Computed values

Q: What does HSE06 hybrid DFT give for orthorhombic SnPd₄ (space group No. 65)?
A: The elastic Debye temperature θD is 248.1 K.

Task: estimate the r2SCAN meta-GGA result for Pd2Ga2Ge (space group P-3m1).
Answer: mass density 8.547 g/cm3, average distance from each atom to its closest neighbor 2.526 Å, a 4.261 Å, lattice parameter c 5.251 Å and ⟨d⟩ from the Pd site to its 11 NNs 2.730 Å

Task: estimate the PBEsol+U result for ZnSe (+3% strain along the [111] axis, no transverse cell relaxation).
Answer: calculated band-gap energy 1.16 eV
When unstrained ZnSe (F-43m) is measured, the band gap is 2.69 eV (direct).

Q: What does DFT-LDA give for hexagonal W₃Zr₂N₅ (space group No. 187) (cell parameters taken from Ti₂W₃N₅)?
A: The calculated band-gap energy is 0.00 eV.

Q: What does HSE06 hybrid DFT give for GeO (space group P21/m)?
A: The calculated band-gap energy is 2.81 eV.

Task: estimate the DFT-LDA result for tetragonal GaIr₂Hf (space group No. 139).
Answer: electronic density of states near the Fermi level (within about 0.2 eV) 0.225 states/eV per atom and Fermi velocity averaged over the Fermi surface 8.801 10⁵ m/s

Q: What does MS1 give for hexagonal GaMn₂C (space group No. 194) (cell parameters taken from Mo₂GaC)?
A: The magnetic moment is 1.35 Bohr magnetons per atom.

Q: What does HSE06 hybrid DFT give for trigonal Mg₂CaAs₂ (space group No. 164)?
A: The calculated band-gap energy is 1.93 eV.